At the rev-vdW-DF2 on r2SCAN+rVV10 geometries level, the reaction Si-O + H2 → Si-H + H-O of one molecule with one Si-O bond in SiOₓ glass (x = 1.5, simulated as Si44O66) (for a single 1.66 Å bond selected for its low transition-state energy, attacked Si coordinated by 3 O and 1 Si, leaving O by 2 Si, Si–O–Si angle 121°) (remark: not checked against measurements; the glass is a bond-switching model) shows an energy of the pre-reaction complex relative to the gas-phase molecule and the bare glass of -0.04 eV.
According to r2SCAN+rVV10, the reaction As-Se + HCl → As-Cl + H-Se of one molecule with one As-Se bond in As2Se3 glass (at one 2.4 Å bond picked as typical, with the attacked As bonded to 3 Se, and the leaving Se to 1 Se and 1 As at an angle of 97° to the bond) (remark: not checked against measurements; a learned potential made the glass; includes a lasting rearrangement of the glass) has an energy of the pre-reaction complex relative to the gas-phase molecule and the bare glass of -0.44 eV.
According to rev-vdW-DF2 on r2SCAN+rVV10 geometries, the reaction Si-O + CH3OH → Si-OCH3 + H-O of one molecule with one Si-O bond in amorphous silicon oxycarbide with 9% C and no H (modelled as Si42C10O64) (at one 1.63 Å bond picked as typical, with the attacked Si bonded to 4 O, and the leaving O to 2 Si at an angle of 134° to the bond) (remark: not checked against measurements; the glass is a bond-switching model) has an energy of the pre-reaction complex relative to the gas-phase molecule and the bare glass of -0.58 eV.
At the PBE0-D3(BJ) on r2SCAN+rVV10 geometries level, the reaction Si-C + HBr → Si-Br + H-C of one molecule with one Si-C bond in H-containing amorphous SiOCN (11 at.% H, simulated as Si40O40N18C10H14) (at a representative 1.88 Å Si–C bond, attacked Si coordinated by 2 O, 1 N and 1 C, leaving C by 2 H and 2 Si at 106°, 106° and 129° to the bond) (remark: not checked against measurements; the glass is a bond-switching model) shows an energy of the pre-reaction complex relative to the gas-phase molecule and the bare glass of -0.61 eV.
According to r2SCAN+rVV10, the reaction Ge-O + NH3 → Ge-NH2 + H-O of one molecule with one Ge-O bond in GeO2 glass (representative 1.76 Å Ge–O bond, attacked Ge with Ge–O distances 1.74, 1.75, 1.76, 1.77 Å, leaving O bonded to 2 Ge at 126° to the bond) (remark: not checked against measurements; a learned potential made the glass; other bonds change too) has an energy of the pre-reaction complex relative to the gas-phase molecule and the bare glass of -1.02 eV.
At the PBE0-D3(BJ) on r2SCAN+rVV10 geometries level, the reaction Si-O + H2O → Si-OH + H-O of one molecule with one Si-O bond in amorphous TiSi2O6 (at one 1.61 Å bond picked as typical, with the attacked Si bonded to 4 O, and the leaving O to 2 Si at an angle of 155° to the bond) (remark: not checked against measurements; a learned potential made the glass; other bonds change too; the search is unsure in glasses with a metal) shows an energy of the pre-reaction complex relative to the gas-phase molecule and the bare glass of -0.47 eV.
According to r2SCAN on r2SCAN+rVV10 geometries, the reaction Al-O + NH3 → Al-NH2 + H-O of one molecule with one Al-O bond in amorphous LaAlO3 (at one 1.78 Å bond picked for a low transition state, with the attacked Al bonded to 4 O, and the leaving O to 2 Al and 2 La at angles of 99°, 109° and 136° to the bond) (remark: not checked against measurements; a learned potential made the glass; other bonds change too; the search is unsure in glasses with a metal; includes a lasting rearrangement of the glass) has an energy of the pre-reaction complex relative to the gas-phase molecule and the bare glass of 0.45 eV.
At the rev-vdW-DF2 on r2SCAN+rVV10 geometries level, the reaction Ge-S + H2S → Ge-SH + H-S of one molecule with one Ge-S bond in GeS2 glass (for one 2.15 Å Ge–S bond chosen for its low-energy transition state, attacked Ge coordinated by 3 S, leaving S by 2 Ge, Ge–S–Ge angle 105°) (remark: not checked against measurements; a learned potential made the glass) shows an energy of the pre-reaction complex relative to the gas-phase molecule and the bare glass of -1.02 eV.
According to r2SCAN on r2SCAN+rVV10 geometries, the reaction Si-O + H2S → Si-SH + H-O of one molecule with one Si-O bond in FSG (SiOF) with 7 at.% F (modeled as Si36F8O68) (site selected as typical, Si–O distance 1.61 Å, first shell of 4 O for the attacked Si and 2 Si for the leaving O, Si–O–Si = 168°) (remark: not checked against measurements; the glass is a bond-switching model) has an energy of the pre-reaction complex relative to the gas-phase molecule and the bare glass of 0.46 eV.
At the r2SCAN+rVV10 level, the reaction Si-O + NH3 → Si-NH2 + H-O of one molecule with one Si-O bond in Si30B8O72 glass (a borosilicate with cation ratio B:Si = 4:15) (site selected as typical, Si–O distance 1.61 Å, first shell of 4 O for the attacked Si and 2 Si for the leaving O, Si–O–Si = 148°) (remark: not checked against measurements; the glass is a bond-switching model) shows an energy of the pre-reaction complex relative to the gas-phase molecule and the bare glass of -0.44 eV.
At the r2SCAN+rVV10 level, the reaction Si-O + CH3OH → Si-OCH3 + H-O of one molecule with one Si-O bond in Si36O75H6 model of amorphous SiO2 with a 1:6 OH-to-Si ratio (site selected as typical, Si–O distance 1.62 Å, first shell of 4 O for the attacked Si and 2 Si for the leaving O, Si–O–Si = 128°) (remark: not checked against measurements; the glass is a bond-switching model) shows an energy of the pre-reaction complex relative to the gas-phase molecule and the bare glass of -0.18 eV.
According to r2SCAN+rVV10, the reaction Si-O + H2S → Si-SH + H-O of one molecule with one Si-O bond in borophosphosilicate glass with three B and two P to 14 Si (modelled as Si28B6P4O75) (at one 1.61 Å bond picked as typical, with the attacked Si bonded to 4 O, and the leaving O to 2 Si at an angle of 150° to the bond) (remark: not checked against measurements; the glass is a bond-switching model) has an energy of the pre-reaction complex relative to the gas-phase molecule and the bare glass of -0.35 eV.
At the PBE0-D3(BJ) on r2SCAN+rVV10 geometries level, the reaction Zr-O + NH3 → Zr-NH2 + H-O of one molecule with one Zr-O bond in Zr2Al2O7 glass (one typical reaction site, bond length 2.17 Å, first shell of the attacked Zr: 7 O, of the leaving O: 1 Al and 2 Zr at 97° and 107° to the bond) (remark: not checked against measurements; a learned potential made the glass; other bonds change too; the search is unsure in glasses with a metal) shows an energy of the pre-reaction complex relative to the gas-phase molecule and the bare glass of 1.29 eV.
According to PBE0-D3(BJ) on r2SCAN+rVV10 geometries, the reaction Si-N + HCl → Si-Cl + H-N of one molecule with one Si-N bond in silicon-rich hydrogenated amorphous silicon nitride (SiN:H) with 13% H (modelled as Si52N56H16) (at one 1.73 Å bond picked as typical, with the attacked Si bonded to 1 H, 2 N and 1 Si, and the leaving N to 3 Si at angles of 108° and 127° to the bond) (remark: not checked against measurements; the glass is a bond-switching model) has an energy of the pre-reaction complex relative to the gas-phase molecule and the bare glass of -0.50 eV.
At the rev-vdW-DF2 on r2SCAN+rVV10 geometries level, the reaction Si-O + H2S → Si-SH + H-O of one molecule with one Si-O bond in porous low-k organosilicate glass (SiCOH) with two methyl groups per three Si atoms (simulated as Si27C18O45H54) (attack at Si bearing 3 O and 1 C, leaving O attached to 2 Si with a bond angle of 151°, at one 1.63 Å bond selected for a low-energy product) (remark: not checked against measurements; the glass is a bond-switching model) shows an energy of the pre-reaction complex relative to the gas-phase molecule and the bare glass of -0.40 eV.
According to PBE0-D3(BJ) on r2SCAN+rVV10 geometries, the reaction Si-H + H2 → Si-H + H2 of one molecule with one Si-H bond in a-SiCN:H (21 at.% H, Si46N32C26H28) (for one typical Si–H bond of length 1.46 Å, with Si bound to 1 H and 3 N and the departing H bound to 1 Si) (remark: not checked against measurements; the glass is a bond-switching model; this glass's gap and easiest reactions may be those of defects) has an energy of the pre-reaction complex relative to the gas-phase molecule and the bare glass of 0.03 eV.